Q: What does r2SCAN+rVV10 with HSE06 band edges give for cubic TiN(100) on orthorhombic Nd2S3(101) (remark: this method failed a lab check: a barrier's change between two metals on one substrate; 4f levels left out)?
A: The electron barrier is -0.210 eV and the hole barrier is 1.64 eV.

Q: What does r2SCAN+rVV10 give for cubic TiN(100) deposited on cubic LaS(100)?
A: The work of separation is 1.17 J/m², the shortest distance across is 2.68 Å and the contact potential is 0.686 eV.

Task: estimate the r2SCAN+rVV10 with HSE06 band edges result for HfSe2/PtSeTe bilayer (remark: unreliable, as it has next to no gap).
Answer: electron barrier from the lower sheet into the upper -0.932 eV

Q: What does r2SCAN+rVV10 with HSE06 band edges give for a film of tetragonal MgGeP2(110) on orthorhombic YScO3(100)?
A: The valence offset (film less substrate) is 2.56 eV and the conduction offset (film less substrate) is -1.66 eV.

Q: What does r2SCAN+rVV10 with HSE06 band edges give for a film of cubic MnSe(100) on tetragonal Ca2ZnN2(001)?
A: The valence offset (film less substrate) is -0.831 eV and the conduction offset (film less substrate) is -0.232 eV.

Task: estimate the r2SCAN+rVV10 result for rhombohedral PdCoO2(01-12) deposited on cubic Cu(111), fit 2.
Answer: work of separation 2.14 J/m², shortest distance across 1.95 Å and contact potential 0.190 eV

Q: What does r2SCAN+rVV10 with HSE06 band edges give for a film of cubic CdTe(110) on trigonal MgBr2(0001)?
A: The valence offset (film less substrate) is 2.49 eV and the conduction offset (film less substrate) is -1.68 eV.

Q: What does r2SCAN with HSE06 band edges give for a ReTi electrode on a-HfO2 (remark: a learned potential made the glass; doubtful)?
A: The hole barrier is 4.20 eV.

Task: estimate the r2SCAN+rVV10 result for orthorhombic PtGeSe(010) deposited on orthorhombic Cs2P3(111).
Answer: work of separation 0.493 J/m², shortest distance across 3.44 Å and interface dipole 2.73 eV

Task: estimate the r2SCAN+rVV10 result for orthorhombic SrBi2Ta2O9(100) deposited on tetragonal InGaP2(001) [zincblende (100)].
Answer: work of separation 1.27 J/m², shortest distance across 1.93 Å and interface dipole 0.632 eV

Task: estimate the r2SCAN+rVV10 with HSE06 band edges result for P42/nmc HfO2(001) on P-421m BaSe3(001).
Answer: valence offset (film less substrate) -2.26 eV and conduction offset (film less substrate) 2.18 eV

Q: What does r2SCAN+rVV10 give for hexagonal Mo2GaC(10-10) deposited on cubic ZnTe(110)?
A: The shortest distance across is 2.52 Å and the interface dipole is -0.0378 eV.

Q: What does r2SCAN meta-GGA give for La3GaO6 (110) (space group Cmc21, No. 36)?
A: The ionization energy is 5.0 eV.

Q: What does r2SCAN+rVV10 give for WS2 on HfSSe?
A: The binding energy is 15.8 meV/Å², the spacing is 3.42 Å and the interface dipole is -0.0291 eV.

Q: What does r2SCAN+rVV10 give for tetragonal BaCu2O2(100) deposited on cubic Ba2MgWO6(111)?
A: The work of separation is 1.47 J/m², the shortest distance across is 1.83 Å and the interface dipole is 1.15 eV.

Task: estimate the r2SCAN+rVV10 result for tetragonal Sn(100) deposited on tetragonal ZnSnAs2(110), fit 3 (remark: this method failed a lab check: work of separation).
Answer: work of separation 0.869 J/m²

Q: What does r2SCAN+rVV10 give for Pm-3m ScPd3(111) on P63/mmc Mg(0001), fit 2?
A: The work of separation is 2.70 J/m², the shortest distance across is 2.49 Å and the contact potential is 0.691 eV.

Task: estimate the r2SCAN+rVV10 with HSE06 band edges result for P6/mmm AlB2(10-12) on I-42d AgGaS2(101) (remark: this method failed a lab check: a barrier's change between two metals on one substrate).
Answer: electron barrier 0.975 eV and hole barrier 1.30 eV

Task: estimate the r2SCAN+rVV10 with HSE06 band edges result for a film of rhombohedral RbLuO2(0001) on cubic ThO2(111).
Answer: valence offset (film less substrate) 4.41 eV and conduction offset (film less substrate) 3.54 eV

Q: What does r2SCAN+rVV10 with HSE06 band edges give for tetragonal PdHg(111) on tetragonal ZnAl2Te4(100) (remark: this method failed a lab check: a barrier's change between two metals on one substrate)?
A: The electron barrier is 1.45 eV and the hole barrier is 0.745 eV.

Q: What does r2SCAN meta-GGA give for Pd-doped Pt at 600 K?
A: The free energy of segregation to grain boundaries is -0.022 eV, the segregation energy at the deepest site is -0.053 eV and the volume added per dissolved atom is -0.528 Å³.

Q: What does HSE06 with r2SCAN's spin-orbit shift give for Mo0.25W0.75Se2 on HfSe2?
A: The calculated lower sheet's gap is 1.13 eV and the calculated upper sheet's gap is 1.74 eV.

Q: What does r2SCAN+rVV10 with HSE06 band edges give for a film of trigonal La2O2S(01-11) on tetragonal CuGaS2(101)?
A: The valence offset (film less substrate) is -1.01 eV and the conduction offset (film less substrate) is 0.886 eV.

Task: estimate the r2SCAN, without spin-orbit coupling, over all directions result for ordered Mg0.5Hg0.5SnP2 (space group I-4, No. 82).
Answer: electron effective mass 0.10 electron masses